First-principles data

At the DFT-r2SCAN level, HfTi₃As₄ in P3m1, #156 shows a Hf 5d PDOS at EF (states/eV/Hf atom) of 0.46, a Ti 3d PDOS at EF (states/eV/Ti atom) of 0.90, an As 4s PDOS at EF (states/eV/As atom) of 0.003 and an As 4p PDOS at EF (states/eV/As atom) of 0.038. At the DFT-r2SCAN level, Ti₃Nb₂C₄ in C2/m, #12 shows a Ti 3d PDOS at EF (states/eV/Ti atom) of 0.37, a Nb 4d PDOS at EF (states/eV/Nb atom) of 0.63 and a C 2p PDOS at EF (states/eV/C atom) of 0.077. At the DFT-r2SCAN level, TaZn₅ in Cmmm, #65 shows a Ta 5d PDOS at EF (states/eV/Ta atom) of 1.08 and a Zn 3d PDOS at EF (states/eV/Zn atom) of 0.012. At the DFT-r2SCAN level, Y₂Mn₂Cu₁₅ in R3̄m, #166 shows an Y 4d PDOS at EF (states/eV/Y atom) of 0.92, a Mn 3d PDOS at EF (states/eV/Mn atom) of 0.47 and a Cu 3d PDOS at EF (states/eV/Cu atom) of 0.11. At the DFT-r2SCAN level, La₂Pt₄GeAs₃ in P4̄m2, #115 shows a La 5d PDOS at EF (states/eV/La atom) of 0.34, a La 4f PDOS at EF (states/eV/La atom) of 0.084, a Pt 5d PDOS at EF (states/eV/Pt atom) of 0.29, a Ge 4s PDOS at EF (states/eV/Ge atom) of 0.075, a Ge 4p PDOS at EF (states/eV/Ge atom) of 0.31 and an As 4s PDOS at EF (states/eV/As atom) of 0.052. According to DFT-r2SCAN, ScRhIn in Cmcm, #63 has a Sc 3d PDOS at EF (states/eV/Sc atom) of 0.61, a Rh 4d PDOS at EF (states/eV/Rh atom) of 0.39, an In 5s PDOS at EF (states/eV/In atom) of 0.037 and an In 5p PDOS at EF (states/eV/In atom) of 0.46. At the DFT-r2SCAN level, Hf2ZrIr2In3 in Amm2 shows a Hf 5d PDOS at EF (states/eV/Hf atom) of 0.31, a Zr 4d PDOS at EF (states/eV/Zr atom) of 0.38, an Ir 5d PDOS at EF (states/eV/Ir atom) of 0.39, an In 5s PDOS at EF (states/eV/In atom) of 0.021 and an In 5p PDOS at EF (states/eV/In atom) of 0.15. At the DFT-r2SCAN level, ScRh₃Zn₂ in P3̄m1, #164 shows a Sc 3d PDOS at EF (states/eV/Sc atom) of 0.20, a Rh 4d PDOS at EF (states/eV/Rh atom) of 0.58 and a Zn 3d PDOS at EF (states/eV/Zn atom) of 0.017.